{"formula": "amorphous InGaZnO4", "case": "O atom (bonded to 2 In and 1 Ga; to 3 In and 1 Ga without the defect; 1.97 Å from the defect) at interstitial H (charge -1; as a hydroxyl; nearest metals Zn at 2.4 Å, In at 2.6 Å, In at 2.6 Å, Zn at 2.8 Å and In at 3.2 Å)", "xc": "r²SCAN", "remark": "not checked against measurements; a learned potential made the glass; it may ionize in a larger cell; metals trap two of the electrons, and in HSE06 such forms are almost never as stable as charge +1; includes a lasting rearrangement of the glass; without the cell's charged background, about 0.2 eV higher per unit of positive charge; with the core hole its sign may differ", "initial-state O 1s core-level binding energy shift relative to the O average in the defect-free film [eV]": 0.30, "change in the atom's initial-state O 1s binding energy on introducing the defect [eV]": -0.39}